DFT results

MS-PBEl run on ordered In0.75Al0.25P (11-20) [R-3m], 7.6 Å film (remark: doubtful: it includes the strain energy of another functional's geometry) finished: surface energy = 0.43 J/m²
rMS-RPBEl run on YMnVSi2 [I-4m2] (remark: doubtful) finished: density of states within about 0.4 eV of the Fermi level = 0.509 states/eV per atom, spin polarisation near the Fermi level = -14.73 %, largest spin moment on one atom = 2.871 μB
HSE06 run on Y2NiAl8 [P4/mmm], neutral Al_{Y}, 33-atom cell finished: density of states within about 0.4 eV of the Fermi level = 0.280 states/eV per atom
WC run on CoNi5Cu4 [P4/mmm], (110) surface, 7.0 Å film (remark: doubtful: it includes the strain energy of another functional's geometry) finished: surface energy = 2.69 J/m²
rMS-RPBEl run on Ti2Sn [P6_3/mmc], Bi_{Sn}, 1 in 12 (remark: doubtful: the average over energy may be far from the value at the Fermi level itself, and can even change the other way) finished: density of states within about 0.4 eV of the Fermi level = 0.896 states/eV per atom
r²SCAN+rVV10 run on WMo3S2Te6 [Cm], neutral Vac_{Te} (site 5 of 6), 24-atom cell finished: calculated gap between filled and empty levels = 0.000 eV
PBEsol run on TlInAl2Po4 [I422] finished: volume = 31.1 Å³ per atom
r2SCAN run on ordered Ba0.5Sr0.5, (001)-oriented slab, about 10 Å thick finished: density of states within about 0.2 eV of the Fermi level = 1.385 states/eV per atom
HISS run on D019 Ti3In, Mo_{Ti}, 1 in 18 finished: density of states within about 0.4 eV of the Fermi level = 0.662 states/eV per atom
SCAN+rVV10 run on NiGaO3, (001)-oriented slab, about 9 Å thick ({0001} on the underlying hexagonal axes), with Sc for the outermost Ga finished: largest spin moment on one atom = 1.465 μB
r²SCAN+rVV10 run on Rb2CoNi2S4 [Fmmm] finished: largest spin moment on one atom = 1.070 μB
r²SCAN+rVV10 run on Bi2Sb4S2Te7 [P3m1], Se substituting for Te (site 5 of 7), 1 in 21 (remark: doubtful: the cells may differ in a second way, such as a distortion that only some of them made, so their differences needn't come from the stated change) finished: substitution energy = -0.36 eV
r2SCAN run on W2Ag2CuAl3 [P4mm], neutral Cu-on-W antisite (next to 4 Ag and 8 Al), 32-atom cell finished: mean outward shift of the defect site's first shell of neighbours = -0.011 Å, largest shift of a host atom = 0.070 Å
HSE06+D3 run on WMoS2Te2 [P2/m], isolated sheet, 2 layers finished: mean distance to the nearest neighbour = 2.496 Å, height between the outermost atoms = 10.27 Å, mean spacing of the layers = 7.047 Å
r²SCAN+D3(BJ) run on W3Mo2S7Se3 [Cm], N_{S} (site 5 of 7), 1 in 14 finished: lattice constant a = 23.99 Å, lattice constant b = 3.200 Å, lattice constant c = 7.272 Å, mean distance from the doped site to its 3 nearest neighbours = 2.001 Å, change in volume per atom = -0.772 %
HSE06 run on PtPdCu6 [P4/mmm], neutral Pd_{Pt}, 32-atom cell finished: density of states within about 0.4 eV of the Fermi level = 0.241 states/eV per atom